reaction CH3C(CH3)CHC(CH3)CH3* → Hdmpd* + H* on Ru(0001), Hdmpd: 2,4-dimethyl-1,3-pentadiene by harmonic transition-state theory on optB88-vdW//rev-vdW-DF2 (remark: the same calculation in rev-vdW-DF2 missed its lab check on barriers) => log10 of the forward rate constant in s⁻¹ (200 °C) 8.7, log10 of the forward rate constant in s⁻¹ (300 °C) 9.4, log10 of the forward rate constant in s⁻¹ (400 °C) 10.0, log10 of the backward rate constant in s⁻¹ (300 °C, per site at unit coverages) 5.2